First-principles data

formula; case; functional; remark; minimum migration barrier over directions, relative to the bulk value [eV]; migration barrier in the easiest direction minus the bulk's, plus the segregation energy [eV]
diffusion of the B interstitial or interstitialcy along the Σ3 (112)[1-10] symmetric tilt grain boundary in diamond-cubic Si; q = 0; PBEsol; "not checked against measurements; a filled level lies in the conduction band, so the defect's own charge may not be the cell's"; 0.47; -0.29
diffusion of the interstitial F along the (011) twin boundary in C54 TiSi2; with a the shortest axis and c the longest; RPBE; "not checked against measurements; some host atoms leave their sites in the lowest form"; 0.83; -0.27